DFT results

We ran rVV10 on ordered MoS₁.₅Te₀.₅ (space group P3m1, #156) ([11-20] axis strained uniaxially by -1%) and found that its energy relative to the unstrained cell is 1.090 meV/atom and its uniaxial stress, positive in tension is -1.740 GPa.
When FeCoPtNi (space group Pmmm, #47) ([010] axis strained uniaxially by +0.75%) is calculated with EAM (force field), the energy relative to the unstrained cell is 0.152 meV/atom and the uniaxial stress, positive in tension is 0.550 GPa.
When LuGa₂AlO₆ (space group Cm, #8) (+3% biaxial strain parallel to (001), zero out-of-plane strain) is calculated with DFT (PBE), the energy relative to the unstrained cell is 19.70 meV/atom and the mean in-plane stress, positive in tension is 8.481 GPa.
We ran SevenNet-l3i5 (machine-learned potential) on SrCaFe₂O₆ (space group P4/mmm, #123) ((100) biaxial strain, ε = -1.5%) and found that its energy relative to the unstrained cell is 3.512 meV/atom and its mean in-plane stress, positive in tension is -3.289 GPa.
We ran rigid-ion Morse (force field) on Ba₂TiSnO₆ (space group P4mm, #99) ((001) biaxial strain, ε = +0.5%) (remark: doubtful) and found that its energy relative to the unstrained cell is 0.538 meV/atom and its mean in-plane stress, positive in tension is 1.270 GPa.
We ran PET-OMat-S (machine-learned potential) on HfZrN (space group Pm) (-1.5% biaxial strain in the (001) plane) and found that its energy relative to the unstrained cell is 3.706 meV/atom and its mean in-plane stress, positive in tension is -2.332 GPa.
When 1T-HfSe₂ (space group P-3m1, #164) (under +4.5% shear between [11-20] and [0001]) is calculated with PET-OMat-S+D3(BJ) (machine-learned potential), the energy relative to the unstrained cell is 2.542 meV/atom and the shear stress is 0.722 GPa.
We ran PET-OMat-S (machine-learned potential) on HfZrTiN₃ (space group P3m1, #156) ((0001) biaxial strain, ε = +0.75%) and found that its energy relative to the unstrained cell is 1.617 meV/atom and its mean in-plane stress, positive in tension is 3.087 GPa.
When BaSrTi₂O₆ (space group R3m, #160) ((0001) biaxial strain, ε = +1.5%) is calculated with PET-OMAD-S (machine-learned potential), the energy relative to the unstrained cell is 5.401 meV/atom and the mean in-plane stress, positive in tension is 4.579 GPa.
We ran Tersoff (force field) on ordered Si₀.₅Ge₀.₅ (space group Pmma, #51) ([001] axis strained uniaxially by -0.8%) and found that its energy relative to the unstrained cell is 0.444 meV/atom and its uniaxial stress, positive in tension is -0.834 GPa.
When ordered Sn₀.₁₂₅Ge₀.₇₅Si₀.₁₂₅ (space group P3m1, #156) ([0001] axis strained uniaxially by -1.5%) is calculated with GFN1-xTB (tight binding), the energy relative to the unstrained cell is 1.832 meV/atom and the uniaxial stress, positive in tension is -1.546 GPa.
When wurtzite CdSe (space group P63mc) (+2.4% biaxial strain in the (0001) plane) is calculated with bond-order (force field), the energy relative to the unstrained cell is 8.617 meV/atom and the mean in-plane stress, positive in tension is 2.074 GPa.
When FePtNi₃ (space group I4mm, #107) ((001) biaxial strain, ε = -2%) is calculated with PET-OMat-S (machine-learned potential), the energy relative to the unstrained cell is 7.123 meV/atom and the mean in-plane stress, positive in tension is -5.064 GPa.
When FeSi-type CoSi ((001) biaxial strain, ε = +1.5%) is calculated with PET-MAD-S 1.6 (machine-learned potential), the energy relative to the unstrained cell is 5.828 meV/atom and the mean in-plane stress, positive in tension is 5.736 GPa.
When HfZrCN (space group Pm, #6) ([010] axis strained uniaxially by +2%) is calculated with PET-OMat-S (machine-learned potential), the energy relative to the unstrained cell is 5.721 meV/atom and the uniaxial stress, positive in tension is 7.376 GPa.
We ran PET-OMAD-S+D3(BJ) (machine-learned potential) on Al₂InGaO₆ (space group R3, #146) ([11-20] axis strained uniaxially by -0.8%) and found that its energy relative to the unstrained cell is 0.604 meV/atom and its uniaxial stress, positive in tension is -2.518 GPa.
We ran DFT (PBE) on BaAg₂Se₂ (space group I4/mmm, #139) ((001) biaxial strain, ε = +1%) and found that its energy relative to the unstrained cell is 1.071 meV/atom and its mean in-plane stress, positive in tension is 0.758 GPa.
When GeSiN₂O (space group P2₁, #4) ((100) biaxial strain, ε = -1%) is calculated with MACE-MPA-0 (machine-learned potential), the energy relative to the unstrained cell is 1.701 meV/atom and the mean in-plane stress, positive in tension is -2.089 GPa.
When ordered Mg₀.₂₅Zn₀.₇₅S (space group P3m1, #156) (+1.5% biaxial strain parallel to (0001), zero out-of-plane strain) is calculated with PET-OMat-S (machine-learned potential), the energy relative to the unstrained cell is 4.313 meV/atom and the mean in-plane stress, positive in tension is 2.139 GPa.
When KLaTi₂O₆ (space group Amm2, #38) ((001) biaxial strain, ε = +1%) is calculated with PET-OMAD-S (machine-learned potential), the energy relative to the unstrained cell is 2.170 meV/atom and the mean in-plane stress, positive in tension is 3.237 GPa.
When AlInGa₆Sb₆As₂ (space group Imm2, #44) ([010] axis strained uniaxially by -0.8%) is calculated with DFT (r2SCAN), the energy relative to the unstrained cell is 0.465 meV/atom and the uniaxial stress, positive in tension is -0.644 GPa.
When ordered Sn₀.₈₇₅Si₀.₁₂₅ (space group P3m1, #156) ((0001) biaxial strain, ε = +1.5%) is calculated with SCAN, the energy relative to the unstrained cell is 4.363 meV/atom and the mean in-plane stress, positive in tension is 1.403 GPa.
When ordered Ge₀.₁₂₅Si₀.₈₇₅C (space group R3m, #160) ((0001) biaxial strain, ε = +0.8%) is calculated with PET-OMat-S (machine-learned potential), the energy relative to the unstrained cell is 2.279 meV/atom and the mean in-plane stress, positive in tension is 4.207 GPa.
We ran DFT (r2SCAN) on VW₃ (space group Cmmm, #65) ((010) biaxial strain, ε = +1.6%) (remark: doubtful) and found that its energy relative to the unstrained cell is 10.31 meV/atom.